Calculations on tetragonal SbAsO₄ (space group I4₁/a) with DFT-LDA (remark: without LO-TO splitting) yield a highest optical phonon frequency at Γ of 726 1/cm. With MACE-MPA-0 (machine-learned potential), we obtain for cubic ZrFe₄Au (space group F-43m) (remark: without LO-TO splitting) a highest optical phonon frequency at Γ of 220 1/cm. With vdW-DF, we obtain for tetragonal AgScS₂ (space group P-4m2) (remark: without LO-TO splitting) a highest optical phonon frequency at Γ of 320 1/cm. Calculations on rhombohedral V₅Si (space group R-3m) with SevenNet-0 (machine-learned potential) (remark: doubtful: the cells may differ in a second way, such as a distortion that only some of them made, so their differences needn't come from the stated change; without LO-TO splitting) yield a highest optical phonon frequency at Γ of 452 1/cm. Calculations on Li2NiO2 (space group Immm) with r2SCAN meta-GGA (remark: without LO-TO splitting) yield a highest optical phonon frequency at Γ of 635 1/cm. Calculations on FrCoF6 (space group R-3) (on the lattice of FrRhF6) with r2SCAN meta-GGA (remark: without LO-TO splitting) yield a highest optical phonon frequency at Γ of 869 1/cm. With r2SCAN meta-GGA, we obtain for monoclinic NaIn₂GaI₄ (space group P2/m) (-0.75% uniaxial strain along [001]) (remark: without LO-TO splitting) a highest optical phonon frequency at Γ of 124 1/cm. Calculations on monoclinic HgNO₂ (space group P2₁/c) with rVV10 (remark: without LO-TO splitting) yield a highest optical phonon frequency at Γ of 1309 1/cm. With DFT (PBEsol), we obtain for cubic LiYPtSn (space group F-43m) (remark: without LO-TO splitting) a highest optical phonon frequency at Γ of 333 1/cm. With CHGNet 0.3.0 (machine-learned potential), we obtain for tetragonal CaCoCu₂O₄ (space group P4/mmm) (remark: without LO-TO splitting) a highest optical phonon frequency at Γ of 505 1/cm. With r2SCAN meta-GGA, we obtain for trigonal AlB₃P₂As₂ (space group P3m1) (+2% biaxial strain in the (0001) plane) (remark: without LO-TO splitting) a highest optical phonon frequency at Γ of 743 1/cm. Calculations on trigonal CoPdNi₄ (space group P3m1) (+1.2% uniaxial strain along [11-20]) with DFT (PBEsol) (remark: without LO-TO splitting) yield a highest optical phonon frequency at Γ of 299 1/cm. With HSE06 hybrid DFT, we obtain for trigonal Ru₂NiAl₃ (space group P-3m1) (+4.5% biaxial strain in the (0001) plane, other dimensions held) (remark: without LO-TO splitting) a highest optical phonon frequency at Γ of 342 1/cm. Calculations on C54 RuAl₂ (+1% biaxial strain in the (100) plane, other dimensions held) with r2SCAN meta-GGA (remark: without LO-TO splitting) yield a highest optical phonon frequency at Γ of 464 1/cm. With r2SCAN meta-GGA, we obtain for cubic V₃PtN (space group Pm-3m) (remark: without LO-TO splitting) a highest optical phonon frequency at Γ of 710 1/cm. Calculations on tetragonal Mg₃IrAu₂ (space group P4/mmm) with vdW-DF-cx (remark: without LO-TO splitting) yield a highest optical phonon frequency at Γ of 329 1/cm.